Simulation summary

When the aqueous cleavage of the Si-Si bond of SiH(OH)-SiH2 in the ring SiH(OH)(SiH2)4 (a cluster model of amorphous silicon) by HF (3 further explicit waters, etchant at 1 mol/L, associative path) is calculated with B3LYP-D4/C-PCM (remark: this method missed its lab check), the Gibbs free energy increase at 25 °C between the two points that define the ωB97M-V barrier is 85.0 kJ mol⁻¹.
We ran transition-state theory on r2SCAN+rVV10 on the reaction [C4H12NSi]* + Ru(tmm)(CO)3 → [C4H12NSi]Ru(tmm)(CO)2* + CO (Ru(tmm)(CO)3 = tricarbonyl(trimethylenemethane)ruthenium) at a full inhibitor layer of bis(dimethylamino)dimethylsilane (bound by SiMe2(NMe2)2 + H* → SiC4H12N* + C2H7N; 1.9 per nm²) on disordered RuO2 layer on Ru(0001), with 3.8 OH per nm² (a model of ruthenium's native oxide) (1.57 nm² cell, gas at 10 Pa) (remark: not checked against measurements; an unconfirmed saddle; one patch of a glass that a learned potential made; with estimated vibrations) and found that its activation energy for reaction out of the adsorbed state from the Arrhenius equation at 250 °C is 2.10 eV, its base-10 logarithm of the Arrhenius A factor for reaction from the adsorbed precursor state in s⁻¹ at 250 °C is 12.4, its log10 k_fwd (k_fwd in s⁻¹, adsorbed reactant) at 250 °C is -7.8, its lg(k_rev/s⁻¹), T = 250 °C is 6.3 and its log10 of the reaction probability per impingement at T = 250 °C is -20.0.
We ran r2SCAN with HSE06 band edges on the point defect Mg_Al in 2H-AlN (with the pure elements as reservoirs) (remark: not checked against measurements) and found that its ΔHf (EF = E_VBM + Eg/2) is 1.82 eV and its defect charge state q (EF at midgap) is -1 e.
When an O atom (bonded to 1 H at 0.99 Å and 2 Hf at 2.06 to 2.12 Å; bonded to the added H; 1.7 Å into the amorphous HfO2 from the interface) at an O vacancy with added 2 H (charge +4; 0.3 Å into the amorphous In2O3 from the interface) in a stack of amorphous HfO₂/amorphous In₂O₃ heterostructure is calculated with r2SCAN ΔSCF on HSE06 geometries (remark: atoms' shifts narrowly missed their lab check; one small model of the interface; includes a wider rearrangement of the stack; atoms move off their sites; the passivant doesn't stay bonded at the defect), the O 1s CLS vs. the same atom with the defect absent is 2.34 eV.
When an O atom (bonded to B and C; one of 3 alike) of gaseous trimethoxyborane (B(OMe)3) (isolated molecule) is calculated with RPBE ΔSCF on r2SCAN+rVV10 geometries, the O 1s binding energy (referenced to the vacuum level, calibrated to one measured line) is 538.24 eV and the O 1s chemical shift referenced to the oxygen atom bonded to 2 H in the free H₂O molecule is -1.66 eV.
When an O atom (bonded to 1 Ga and 2 Zn; 2.87 Å from the defect) at interstitial H (charge -1; as a hydroxyl; nearest metals Ga at 2.4 Å, Zn at 2.5 Å, Zn at 2.9 Å, Zn at 2.9 Å and Ga at 3.1 Å) in amorphous InGaZnO4 (cooled at 3 K/ps) is calculated with LAK on r2SCAN geometries (remark: such values missed their lab check; a learned potential made the glass; metals trap two of the electrons, and in HSE06 such forms are almost never as stable as charge +1), the electric quadrupole coupling constant C_Q of the O-17 nucleus is 4.84 MHz.
When the aqueous reaction SiH(OH)₂-NHSiH₃ + OH⁻ (Si–N scission, SiN_x cluster model) (3 further explicit waters, etchant at 1 mol/L, an alternative to the lowest path found, associative path) is calculated with ωB97M-V/SMD//B3LYP-D4 (remark: this method missed its lab check; ωB97M-V's Si-N barriers are far below those from measured etch rates), the Δ‡G at 25 °C (greatest increase from the reactants or any preceding local minimum) is 49.7 kJ mol⁻¹.
We ran RPBE-D3//r2SCAN+rVV10 on AlMe3 adsorbed on hydroxylated bixbyite In2O3(111), with 3.4 bridging OH per nm² (coverage 0.56 per nm², intact) (remark: not checked against measurements; at best metastable, as a reacted form is lower in r2SCAN+rVV10) and found that its adsorption energy referenced to half a gas-phase Al2Me6 dimer is -1.18 eV.
We ran transition-state theory on ωB97M-V//r2SCAN+rVV10 on BCl3 adsorbed on amorphous HfO2 with 6.7 OH per nm² (1.19 nm² cell, gas at 10 Pa) (remark: not checked against measurements; includes a surface proton's move; one patch of a glass that a learned potential made) and found that its log10 θeq of the intact molecule at 250 °C, neglecting reactions is 0.0.
We ran a mean-field microkinetic model on rev-vdW-DF2 (worse than guessing on published processes) on the thermal ALD sequence of Ta(CH₃O)₅ followed by Al(CH₃CH(CH₂)CH₃)3 for Al₃Ta growth on (110)-oriented, Al-terminated Al₃Ta (doses: 10 Pa for 2 s then 100 Pa for 10 s, with 5 s purges) (remark: this model missed its lab check; the model has no sink for the precursor's carbon, so any that stays limits growth; saturation is unsure, as dense layers rebuild the surface; by-products leave only because the model's crowding weakens their binding; the cycles deposit an excess of the co-reactant's metal, off the film's composition, with solid Al2O3 favoured; the co-reactant alone keeps depositing its own metal) and found that its net per-cycle Al growth at 200 °C is 15000 atoms/nm² and its net per-cycle Ta growth at 200 °C is 1.2 atoms/nm².
When randomly placed interstitial N atoms in MoSi2 (I4/mmm) (12.2 per 100 lattice sites) is calculated with DFT-PBEsol (remark: not fully relaxed), the typical spacing from one nitrogen atom to the closest other nitrogen atom is 2.68 Å, the typical nearest-neighbor distance from N to Mo is 2.08 Å, the typical nearest-neighbor distance from N to Si is 1.77 Å, the typical spacing from one molybdenum atom to the closest other molybdenum atom is 3.10 Å, the typical nearest-neighbor distance from Mo to Si is 2.50 Å and the typical spacing from one silicon atom to the closest other silicon atom is 2.55 Å.
When the reaction HfCp(NMe2)3 → C11H22HfN3* + H* (by C-H scission; HfCp(NMe2)3 = (cyclopentadienyl)tris(dimethylamido)hafnium) at a full inhibitor layer of butyl(dimethylamino)dimethylsilane (bound by SiMe2(nBu)(NMe2) → SiC8H20N* + ½ H2; 2.0 per nm²) on clean (110) facet of W (1.48 nm² cell, gas at 10 Pa) is calculated with transition-state theory on r2SCAN+rVV10 (remark: not checked against measurements; a product has no bond to the surface, and might desorb; with estimated vibrations), the lg(k_rev/s⁻¹), T = 250 °C is 5.7.